Crystal & Symmetry & System & Functional & Theoretical band gap [eV] \\
\hline
HfGe2Si3N8 & R-3m, no. 166 & - & PBEsol & 0.92 \\
In2MnZnF6 & Fm-3m, no. 225 & - & LDA+U & 2.74 \\
Pb2Si3C4Ge & R3m, no. 160 & at 6 GPa & HSE06 & 0.00 \\
CdTl4P4S & R3m, no. 160 & at 0.5 GPa & PBEsol & 0.00 \\